{"compound": "AlTa3C2", "space_group": "P63/mmc", "system": "C_Al×, 48 atoms per supercell", "method": "PBEsol", "DOS within ~0.4 eV of E_F [states/eV per atom]": 0.247}
{"compound": "Zn3CdPt3Li", "space_group": "P-4m2", "system": "V_Zn× (next to 4 Cd, 4 Pt and 4 Zn), 32 atoms per supercell", "method": "WC", "DOS within ~0.4 eV of E_F [states/eV per atom]": 0.333}
{"compound": "NbMoTe4", "space_group": "P-6m2", "system": "vanadium substituting for Mo, substitution level 1/4", "method": "LDA", "remark": "doubtful", "DOS within ~0.4 eV of E_F [states/eV per atom]": 0.570}
{"compound": "MoSi2C3", "space_group": "P3m1", "system": "neutral Si-on-C antisite (next to 3 Mo and 1 Si), 24-atom cell", "method": "optB86b-vdW", "DOS within ~0.4 eV of E_F [states/eV per atom]": 0.338}
{"compound": "TiMoN2", "space_group": "P-3m1", "method": "PBEsol", "DOS within ~0.4 eV of E_F [states/eV per atom]": 0.335}
{"compound": "Ta3Fe", "space_group": "Fm-3m", "method": "PBEsol", "DOS within ~0.4 eV of E_F [states/eV per atom]": 0.812, "Hill-averaged shear modulus G_H [GPa]": 76.23, "Young's modulus (Voigt–Reuss–Hill average) [GPa]": 205.5, "Poisson's ratio ν_H in the Hill approximation": 0.348, "polycrystalline longitudinal sound velocity [km/s]": 4.532, "transverse wave speed c_T in a polycrystalline solid [km/s]": 2.187}
{"compound": "Mo3Si5C8", "space_group": "P3m1", "method": "r²SCAN", "DOS within ~0.4 eV of E_F [states/eV per atom]": 0.378}
{"compound": "TiP-type HfP", "space_group": "P63/mmc", "system": "C_P (site 2 of 2), substitution level 1/16", "method": "r²SCAN", "DOS within ~0.4 eV of E_F [states/eV per atom]": 0.256}
{"compound": "ordered TaAs0.5P0.5", "space_group": "Imm2", "system": "V_As×, 36 atoms per supercell", "method": "PBE", "DOS within ~0.4 eV of E_F [states/eV per atom]": 0.300}
{"compound": "cubic Laves phase Ir2Sc", "method": "LAK", "DOS within ~0.4 eV of E_F [states/eV per atom]": 0.689}
{"compound": "SnInAg9Au", "space_group": "P4mm", "system": "Au_Ag× (next to 8 Ag, 2 Au and 2 Sn), 24 atoms per supercell", "method": "AM05", "DOS within ~0.4 eV of E_F [states/eV per atom]": 0.289}
{"compound": "YBCO (YBa2Cu3O7)", "method": "PBEsol", "DOS within ~0.4 eV of E_F [states/eV per atom]": 0.313}
{"compound": "Al5Ni2", "space_group": "P63/mmc", "system": "N_i×, 28 atoms per supercell", "method": "LDA", "DOS within ~0.4 eV of E_F [states/eV per atom]": 0.336}
{"compound": "Nb2WMoS8", "space_group": "Pmm2", "method": "LDA", "DOS within ~0.4 eV of E_F [states/eV per atom]": 0.430}
{"compound": "A15 Nb3Ge", "system": "Al_Ge, substitution level 1/8", "method": "r²SCAN", "remark": "doubtful", "DOS within ~0.4 eV of E_F [states/eV per atom]": 1.007}
{"compound": "Hf2NbTi5Si8", "space_group": "Pmm2", "system": "Na substituting for Hf (site 1 of 2), 1 in 4", "method": "r²SCAN", "DOS within ~0.4 eV of E_F [states/eV per atom]": 0.529}
{"compound": "Hf2Ge", "space_group": "I4/mcm", "system": "neutral Hf vacancy, 24-atom cell", "method": "LDA", "DOS within ~0.4 eV of E_F [states/eV per atom]": 0.680}
{"compound": "β-AgMgSb", "space_group": "P4/nmm", "system": "Se substituting for Sb, 1 in 8", "method": "PBE", "DOS within ~0.4 eV of E_F [states/eV per atom]": 0.275}
{"compound": "half-Heusler SnInLi", "method": "PW91", "DOS within ~0.4 eV of E_F [states/eV per atom]": 0.123}
{"compound": "simple cubic Ge", "system": "Ge_i×, 32 atoms per supercell", "method": "r²SCAN", "DOS within ~0.4 eV of E_F [states/eV per atom]": 0.400}
{"compound": "TiVO4", "space_group": "P-421m", "system": "Bi substituting for V, 1 in 4", "method": "WC", "DOS within ~0.4 eV of E_F [states/eV per atom]": 0.275, "near-E_F spin polarization [%]": 76.40, "total spin magnetic moment of the cell [Bohr magnetons]": 2, "largest local spin magnetic moment μ_spin [Bohr magnetons]": 0.909}
{"compound": "Pd4SiGe3", "space_group": "I4mm", "method": "PW91", "DOS within ~0.4 eV of E_F [states/eV per atom]": 0.261}
{"compound": "γ-AlTi", "method": "r²SCAN+rVV10", "DOS within ~0.4 eV of E_F [states/eV per atom]": 0.802}
{"compound": "Ti4CN3", "space_group": "Pmmm", "system": "N_C×, 32 atoms per supercell", "method": "PBE", "DOS within ~0.4 eV of E_F [states/eV per atom]": 0.377}